Calculated properties

GaAlBi2ScN5 (Cm), keeping the ScIn2AlGaN5 lattice by BLYP -> D(E) averaged from about 0.2 eV below to about 0.2 eV above EF 0.082 states/eV per atom
GaPt6Mg (P4/mmm) by r2SCAN -> D(E) averaged from about 0.2 eV below to about 0.2 eV above EF 0.701 states/eV per atom
1T-VS2, (10-10)-plane biaxial strain: -1.5%, cell clamped out of plane by r2SCAN+D3(BJ) -> D(E) averaged from about 0.2 eV below to about 0.2 eV above EF 0.697 states/eV per atom, mean carrier speed at the Fermi energy 3.284 10⁵ m/s, total energy per atom referenced to zero strain 3.518 meV/atom, avg. in-plane stress (+ = tension) -2.268 GPa
ZrHf2N2 (R3m) by r2SCAN-L -> D(E) averaged from about 0.2 eV below to about 0.2 eV above EF 0.318 states/eV per atom
Ag2HgPbS2Te2 (C2), +2% uniaxial strain along [010], other dimensions held by r2SCAN -> D(E) averaged from about 0.2 eV below to about 0.2 eV above EF 0.185 states/eV per atom, total energy per atom referenced to zero strain 1.836 meV/atom, uniaxial tensile stress (negative in compression) 1.002 GPa
Al2Ir3Ta (P4/mmm), at 5 GPa by HSE12s+SOC -> D(E) averaged from about 0.2 eV below to about 0.2 eV above EF 0.232 states/eV per atom
Mo2Ir2Si3Ge (P4mm) by vdW-DF-cx -> D(E) averaged from about 0.2 eV below to about 0.2 eV above EF 0.661 states/eV per atom
FePt2Ag (P4/mmm), on the lattice of FePt2Zn by r2SCAN -> D(E) averaged from about 0.2 eV below to about 0.2 eV above EF 0.437 states/eV per atom, mean carrier speed at the Fermi energy 6.406 10⁵ m/s, spin polarisation near the Fermi level -44.56 %, max. atomic spin moment ms 3.421 μB
InPt2 (P6_3/mmc), under biaxial strain of -1% in the (0001) plane by PBEsol -> D(E) averaged from about 0.2 eV below to about 0.2 eV above EF 0.285 states/eV per atom, total energy per atom referenced to zero strain 4.603 meV/atom, avg. in-plane stress (+ = tension) -4.544 GPa
MoP2 (C2/m), +1.2% uniaxial deformation along [001] by r2SCAN -> D(E) averaged from about 0.2 eV below to about 0.2 eV above EF 0.205 states/eV per atom, total energy per atom referenced to zero strain 1.989 meV/atom, uniaxial tensile stress (negative in compression) 3.787 GPa
Ni4Y2MgSi3 (P-4m2) by PBEsol+SOC -> D(E) averaged from about 0.2 eV below to about 0.2 eV above EF 0.661 states/eV per atom
Cu3Pd5 (P4/mmm), under +1.5% shear between [100] and [001] by HSE06 -> D(E) averaged from about 0.2 eV below to about 0.2 eV above EF 0.414 states/eV per atom, total energy per atom referenced to zero strain 0.836 meV/atom, shear stress 1.297 GPa